Simulation summary

Calculations on the Cd2SeTe (100) surface (space group Pmn2_1, No. 31) (6.7 Å thick) with DFT-PBEsol yield a calculated band gap of 1.75 eV.
With HSE06@PBE, we obtain for the Al5GaSb6 (010) surface (space group Cm, No. 8) (19.8 Å thick) a calculated band gap of 1.23 eV.